Calculated properties

Formula  Symmetry  System  Method  Remark  Result
amorphous phase of In-Ga-Zn-O with 5:1:3 cation stoichiometry  -  O atom (bonded to 2 In and 2 Zn; 3.05 Å from the defect) at an O vacancy holding two H (charge +2; as one H on metal and a hydroxyl; the missing O was bonded to 2 In, 1 Ga and 1 Zn; nearest metals In at 2.2 Å, Zn at 2.2 Å, In at 2.3 Å, Ga at 2.3 Å and In at 3.4 Å)  r²SCAN  such values missed their lab check; a learned potential made the glass  ¹⁷O quadrupolar coupling constant C_Q 3.38 MHz; asymmetry parameter η of the electric field gradient tensor 0.32
amorphous Ga-Zn oxide (Ga:Zn = 5:1)  -  O atom (bonded to 2 Ga and 2 Zn; 2.90 Å from the defect) at interstitial H (charge +1; as a hydroxyl; nearest metals Ga at 2.4 Å, Zn at 2.5 Å, Zn at 2.5 Å, Ga at 2.6 Å and Ga at 2.8 Å)  LAK on r²SCAN geometries  such values missed their lab check; a learned potential made the glass  ¹⁷O quadrupolar coupling constant C_Q 3.56 MHz
amorphous phase of In-Ga-Zn-O with 2:1:3 cation stoichiometry  -  Zn atom (bonded to 4 O; 3.79 Å from the defect) at an O vacancy holding one H (charge +1; as H on metal; the missing O was bonded to 1 In, 1 Ga and 2 Zn; nearest metals Zn at 1.8 Å, Zn at 1.9 Å, In at 2.2 Å, Ga at 2.3 Å and Zn at 3.4 Å)  r²SCAN  such values missed their lab check; a learned potential made the glass  ⁶⁷Zn C_Q 21.0 MHz; asymmetry parameter η of the electric field gradient tensor 0.84
gaseous Rh(CH3CH2O)Cl2  -  -  PW6B95-D3(BJ)//ωB97X-D3(BJ)  -  triplet energy relative to the singlet state 6.3 kJ/mol
cation–anion codoped Pca2₁ ZrO2 (V on 6.25% of cation sites, N on 3.12% of anion sites)  -  stress-free, one quasi-random Zr30V2O62N2 cell, single domain, axis 1 the long one and 3 along the polarization as counted from fluorite  r²SCAN  not checked against measurements  elastic constant C11 287 GPa; elastic constant C22 367 GPa; elastic constant C33 369 GPa; elastic constant C23 124 GPa; elastic constant C13 86 GPa; elastic constant C12 110 GPa
single Si vacancy in the near-interface region of SiO2 on (111)-oriented Si  -  3.8 Å into the Si from interface 2, at a site bonded to 4 Si  r²SCAN  one site in one model; one charge is only metastable; a nearby site is lower; a lower state of another sort isn't counted; includes a wider rearrangement of the stack; the defect moves or rebonds away from this site; the same calculation in HSE06 missed its lab check  +1/0 CTL with respect to the VBM of Si -0.30 eV; 0/-1 CTL with respect to the VBM of Si 0.79 eV
cleavage of the Si–O bond by aqueous HF2⁻ in the Si(OSiH3)F2-OSiH3 cluster model of SiO2  -  1 further explicit water, etchant at 1 mol/L, a second alternative to the lowest path found, associative path  ωB97M-V/SMD//B3LYP-D4  this method missed its lab check; with so few waters the barrier may be far off  overall free-energy barrier ΔG‡ (25 °C, largest climb from the reactants or any earlier minimum) 41.2 kJ/mol
gas-phase dissociative electron attachment e⁻ + Sn(Me-amd)2 → Sn(Me-amd) + Me-amd⁻  -  Me-amd: N,N'-dimethylacetamidinato  ωB97M-V//ωB97X-D3(BJ)  not checked against measurements  thermodynamic threshold energy at 0 K 1.43 eV
gas-phase reaction Ta(NH2)Br4 + NH3 → Ta(NH2)2Br3 + HBr  -  -  CCSD(T)//ωB97X-D3(BJ)  the same calculation in ωB97M-V missed its lab check on activation energies; its basis overbinds saddles with such heavy atoms, so the barrier is probably too low  enthalpy of the singlet transition state for step 2 of 2 relative to the separated reactants at 298 K 29.8 kJ/mol
the reaction H2* → 2 H* on Si-terminated IrSi(011) (axes b < a < c) precovered with 12.7 H per nm²  -  1.57 nm² cell  optB88-vdW//rev-vdW-DF2  not checked against measurements  energy change of the surface reaction, each species adsorbed on its own -0.29 eV
zinc-blende SiGe  F-43m  Ag on Si's site, an ordered alloy, charge +1, spin 1, about Cs symmetry  DD-PBE0 on HSE06 geometries  -  total spin population on the Ag atoms 0.26 electrons; total spin population on the Ge atoms 1.18 electrons; total spin population on the Si atoms 0.57 electrons
Si at the Σ5 (001) twist grain boundary in fcc Al  -  one solute atom per 0.80 nm²  r²SCAN  only its sign was checked against measurements  ΔW_sep per solute atom (Rice-Wang), as-cleaved solute site, negative for embrittlement -0.02 eV; ΔW_sep per unit area, no solute redistribution after cleavage 0.00 J m⁻²
amorphous In-Ga-O with In:Ga = 2:1  -  O atom (bonded to 2 In and 1 Ga; to 3 In and 1 Ga without the defect; 2.10 Å from the defect) at an O vacancy (charge +2; the missing O was bonded to 3 In and 1 Ga; nearest metals Ga at 1.8 Å, In at 2.1 Å, In at 2.1 Å, In at 2.6 Å and Ga at 3.8 Å)  r²SCAN  such values missed their lab check; a learned potential made the glass; includes a lasting rearrangement of the glass  ¹⁷O quadrupolar coupling constant C_Q 5.50 MHz; asymmetry parameter η of the electric field gradient tensor 0.75
non-crystalline As2Se3  -  reaction Se-Se + H2O → Se-OH + H-Se of one molecule with one Se-Se bond, at one 2.36 Å bond picked for a low transition state, with the attacked Se bonded to 1 Se and 1 As, and the leaving Se to 1 Se and 1 As at an angle of 99° to the bond, with the molecule beside it, before it reacts  r²SCAN+rVV10  a learned potential made the glass  separation between the attacked Se and the departing Se 2.37 angstrom; Se(attacked)–O(molecule) distance 3.80 angstrom; internuclear distance r from the transferred H to the O of the attacking molecule 0.97 angstrom; Se···H distance (leaving atom to transferred atom) 2.51 angstrom
the reaction Al(N(CH3)2)3Cl* → Al(N(CH3)2)2Cl* + N(CH3)2* on Al/Cu-terminated η2-CuAl(001) (axes b < c < a)  -  -  rev-vdW-DF2  this method puts whole depositions too far uphill  energy change of the surface reaction, each species adsorbed on its own -0.24 eV
amorphous Ga2O3 (a-Ga2O3)  -  Ga atom (bonded to 4 O at 1.83 to 1.89 Å), defect-free, quenched sample 5  HSE06 on r²SCAN geometries  such values missed their lab check; a learned potential made the glass; the sign means little, as η is near 1  C_Q (e²qQ/h) of ⁷¹Ga 15.2 MHz